tetragonal MgZnO2 (No. 141), external pressure of 2.5 GPa by GGA-PBEsol (remark: without LO-TO splitting) → highest optical phonon frequency at Γ 504 cm-1
chalcopyrite CdGeP2 (I-42d) by PET-OMat-S (machine-learned potential) → lowest optical phonon frequency at Γ (imaginary shown as negative) 62.06 cm-1